First-principles data

Crystal & Space group & Method & Formation energy per atom [eV per atom] \\
\hline
CsEuO$_{8}$S$_{2}$ & #147 & DFT-r2SCAN & -2.11 \\
As$_{2}$K$_{4}$O$_{16}$U$_{3}$ & #14 & DFT-r2SCAN & -2.59 \\
BiSe$_{2}$ (bismuth diselenide) & #1 & r2SCAN+rVV10 & -0.26 \\
Cu$_{4}$Ni$_{4}$Sr$_{3}$ & #217 & DFT-r2SCAN & 0.00 \\
CsPuS$_{4}$Si & #2 & r2SCAN+rVV10 & -1.58 \\
monoclinic Al$_{2}$Nd$_{4}$O$_{9}$ & - & DFT-r2SCAN & -3.57 \\
NRhZr$_{3}$ & #63 & DFT-r2SCAN & -1.20 \\
HNpPPt & #156 & DFT-r2SCAN & -1.01 \\
FeRh2Ir & I-4m2 & DFT-r2SCAN & -0.10 \\
WCrAl & Pnma & DFT-r2SCAN & -0.03 \\
AlLa$_{2}$Mg$_{3}$Ni$_{2}$ & #8 & DFT-r2SCAN & -0.31 \\
CdHgSe$_{4}$Sn & #82 & r2SCAN+rVV10 & -0.46 \\
Ta6CrRu3 & P21/m & DFT-r2SCAN & -0.30 \\
BaNaSe$_{4}$Ta & #11 & r2SCAN+rVV10 & -1.42 \\
C$_{8}$H$_{6}$BrNO$_{3}$ & #2 & r2SCAN+rVV10 & -0.14 \\
P$_{3}$S$_{2}$SnY$_{6}$ & #12 & DFT-r2SCAN & -1.84 \\
Br$_{4}$Cu$_{2}$RbTl & #23 & r2SCAN+rVV10 & -0.87 \\
P$_{2}$Rh$_{7}$Y$_{3}$ & #65 & DFT-r2SCAN & -1.03 \\
Rh$_{5}$Ti$_{2}$V & #55 & DFT-r2SCAN & -0.71 \\
HfLi$_{2}$MgS$_{4}$ & #119 & DFT-r2SCAN & -1.67 \\
Ca$_{2}$Ge$_{4}$NiRh & #38 & DFT-r2SCAN & -0.59 \\
Ag$_{3}$InMg & #14 & DFT-r2SCAN & -0.08 \\
Nb$_{6}$Ta$_{2}$Ti & #12 & DFT-r2SCAN & 0.01 \\
FeGe (iron germanide) & #139 & DFT-r2SCAN & 0.05 \\
AuCa$_{6}$Pd$_{3}$ & #11 & DFT-r2SCAN & -0.57 \\
CaGe & #63 & DFT-r2SCAN & -0.74 \\
Dy$_{3}$K$_{3}$S$_{8}$U & #166 & r2SCAN+rVV10 & -2.11 \\
CsCl-type AuY & - & DFT-r2SCAN & -0.92 \\
CuF$_{2}$Ni & #166 & r2SCAN+U+rVV10 & -1.19 \\
AlCr$_{2}$KO$_{8}$ & #164 & DFT-r2SCAN & -2.22 \\
RhTi$_{2}$Zr & #71 & DFT-r2SCAN & -0.43 \\
Ir$_{2}$La$_{2}$Mg$_{3}$PtY & #38 & DFT-r2SCAN & -0.78 \\